Computed values

monoclinic ZrO2 [P21/c], N on O's site next to Sr on Zr's site, charge +2, spin 1/2, on the O site with 3 Zr at a mean 2.09 Å, about C1 symmetry, nucleus: Zr with 7 O at 2.01 to 2.35 Å, 3.15 Å from the atom with the most spin by PBEsol on HSE06 geometries (remark: the isotropic part is numerically unsure by about 3 MHz; the isotropic part lacks core polarization) => isotropic ⁹¹Zr HFCC -16.1 MHz